Relaxed structures from a DFT study of Cd on Sn's site in SnO2 (P42/mnm)

They can include metastable forms, forms that only their symmetry keeps from distorting, and reference structures, such as a clean host or a free molecule. Many lattices were held, and may come from another functional. Learned potentials proposed many of the starting structures, and made any amorphous part.

A supercell with the defect (1 Cd, 80 O and 39 Sn atoms, charge +1, net moment 3 μB), relaxed in HSE06:
120
Lattice="9.5191 -4.7596 -6.4013 -4.7596 -9.5191 6.4013 -9.5191 4.7596 -6.4013" pbc="T T T"
O 0.95 -0.933 -11.121
O 1.476 -3.308 -9.597
O -1.45 -1.445 -9.616
O -3.321 1.469 -9.609
Sn 0.075 -0.072 -9.522
O -3.849 -5.671 -8.005
O -0.902 -3.833 -8.006
O 3.863 -3.845 -7.995
Sn -2.365 -2.396 -8.001
Sn 2.415 -2.406 -7.991
O -3.805 -0.941 -8.007
O -5.624 0.855 -8
O 0.96 -0.954 -7.947
O -3.284 -7.998 -6.393
O -1.453 -6.194 -6.402
O 3.308 -6.218 -6.395
Sn -4.757 -4.76 -6.395
Sn 0.017 -4.758 -6.401
Sn 4.77 -4.771 -6.396
O -3.293 -3.31 -6.398
O 1.482 -3.317 -6.392
O 6.239 -3.308 -6.376
O -6.199 -1.47 -6.4
O -1.447 -1.466 -6.402
Sn -4.715 -0.045 -6.389
Sn 0 0.001 -6.401
O -8.072 1.482 -6.42
O -3.307 1.457 -6.409
O -0.926 -8.599 -4.799
O 3.832 -8.599 -4.802
Sn 7.15 -7.173 -4.802
Sn -2.362 -7.124 -4.797
Sn 2.375 -7.146 -4.802
Sn -7.26 -7.021 -4.79
O -3.843 -5.68 -4.791
O 0.919 -5.697 -4.801
O 5.715 -5.693 -4.812
O -5.695 -3.842 -4.803
O -0.898 -3.838 -4.797
O 3.864 -3.833 -4.793
Sn -7.14 -2.375 -4.802
Sn -2.357 -2.396 -4.803
Sn 2.38 -2.379 -4.797
O -8.587 -0.913 -4.81
O -3.806 -0.933 -4.785
O 0.913 -0.913 -4.808
O -5.67 0.906 -4.813
Sn -7.12 2.37 -4.801
O -5.761 -8.509 -4.6
O -1.444 -10.986 -3.193
Sn -0.001 -9.515 -3.198
Sn 4.747 -9.512 -3.199
O 1.455 -8.063 -3.196
O 6.224 -8.067 -3.2
O -3.334 -8.048 -3.21
O -6.248 -6.191 -3.204
O -1.461 -6.215 -3.194
O 3.315 -6.234 -3.204
Sn 0.012 -4.772 -3.2
Sn 4.79 -4.804 -3.217
Sn -9.551 -4.708 -3.18
Sn -4.766 -4.749 -3.203
O -8.071 -3.285 -3.198
O -3.295 -3.305 -3.208
O 1.503 -3.348 -3.202
O -6.21 -1.458 -3.202
O -1.427 -1.468 -3.195
O -10.98 -1.449 -3.201
Sn -9.503 -0.007 -3.201
Sn -4.752 -0.007 -3.201
O -3.308 1.464 -3.203
O 1.086 -0.938 -1.813
Sn 2.37 -11.891 -1.595
O 0.912 -10.431 -1.582
O -5.671 -8.612 -1.597
O -0.952 -8.587 -1.617
O 3.83 -8.605 -1.592
Sn -7.142 -7.146 -1.604
Sn -2.401 -7.123 -1.601
Sn 2.384 -7.143 -1.598
O -8.617 -5.68 -1.61
O -3.856 -5.679 -1.604
O 0.937 -5.678 -1.596
O -10.464 -3.819 -1.585
O -5.678 -3.827 -1.603
O -0.911 -3.836 -1.612
Sn 2.484 -2.504 -1.604
Sn -7.133 -2.375 -1.598
Sn -2.389 -2.394 -1.61
Sn -11.907 -2.348 -1.6
O -8.587 -0.92 -1.6
O -3.827 -0.923 -1.6
O -1.45 -10.977 0.012
O 3.302 -10.993 0.024
Sn -0.045 -9.472 -0.011
O -3.31 -8.052 -0.001
O 1.442 -8.05 0.001
O -10.977 -6.232 -0.018
O -6.236 -6.207 -0.01
O -1.465 -6.209 -0.006
Cd -14.265 -4.763 -0.003
Sn -9.527 -4.754 -0.002
Sn -4.775 -4.76 -0.002
Sn -0.002 -4.761 -0.006
O -8.062 -3.304 -0.005
O -3.3 -3.318 -0.003
O -1.461 -1.512 -0.01
O -5.713 -8.568 1.55
O 0.854 -10.377 1.605
O -0.953 -8.574 1.606
Sn -7.168 -7.116 1.593
Sn -2.393 -7.119 1.599
O -8.612 -5.675 1.598
O -3.852 -5.679 1.602
O -0.91 -3.849 1.604
Sn -4.822 -9.456 3.123
O -1.47 -10.965 3.219
O -3.309 -8.064 3.205
O -6.229 -6.213 3.199
O -5.699 -8.595 4.722
